| Crystal | Symmetry | Case | Theory | Remark | Result |
|---|---|---|---|---|---|
| h-BN | P63/mmc | C on N's site next to interstitial H, at the measured lattice, charge -1, spin 1/2, about C3v symmetry, nucleus: B with 3 N at 1.45 Å, 3.32 Å from the atom with the most spin, mean of 3 alike | DD-PBE0 on HSE06 geometries | this charge is never the stable one | isotropic hyperfine parameter a for ¹¹B 2.17 MHz; axial part b of the boron-11 hyperfine tensor (where A∥ = a + 2b) 1.48 MHz; C<sub>Q</sub>(¹¹B) 3.65 MHz; Voronoi spin population of the atom 0.021 electrons |
| 3C-SiC | - | (B<sub>Si</sub>–B<sub>C</sub>) defect complex, 3C polytype, charge -1, spin 1/2, about C3v symmetry, nucleus: B with 3 Si at 1.93 Å and 1 B at 2.06 Å, part of the defect and with the most spin | r²SCAN on HSE06 geometries | in a test radical the isotropic part was over 25% off the all-electron value | isotropic hyperfine parameter a for ¹¹B 74.2 MHz; axial part b of the boron-11 hyperfine tensor (where A∥ = a + 2b) 25.7 MHz |